Simulation summary

r²SCAN on r²SCAN+rVV10 geometries gives a surface Al atom (bonded to 5 O; 0.6 Å below the adsorbate-free surface's top heavy atom) beside reacted ZnMe2 (split into CH3Zn (on O) and CH3 (on Al)) on Al₂O₃(0001) (α phase, clean surface) (coverage 0.73 per nm²) (remark: other products may be lower) a ground-state partial charge on Al from Bader analysis of 2.48 e and an Al Bader charge (core-hole state, incl. hole charge) of 2.90 e.